r2SCAN gives InAgGeS4 in Pnma a volume of 22.2 Å³ per atom.